Computed values

1. SbOBr (P4/nmm), +4.5% biaxial strain in the (001) plane: HSE12 calculated direct gap E_g,dir 2.714 eV, harmonic mean of the directional hole effective masses 0.793 m_0